bare SrO-terminated tetragonal SrTiO3(001) after adsorption of 2.5 HBr per nm², 1.21 nm² cell
functional: RPBE//r²SCAN+rVV10
change in the vacuum level from the unmodified surface, with potentials aligned deep in the slab: 3.03 eV

reconstructed (101) surface of α-cristobalite SiO2 with NH2, with 0.6 HF per nm² adsorbed, 1.63 nm² cell
functional: r²SCAN+rVV10
remark: the surface is metastable, as it has a lower form
change in the vacuum level from the unmodified surface, with potentials aligned deep in the slab: 0.19 eV